Rh3Zn (I4/mmm), O_i× defect, 32-atom cell, Zn-rich by MS1 (remark: doubtful: it includes the strain energy of another functional's geometry) => formation energy 1.8 eV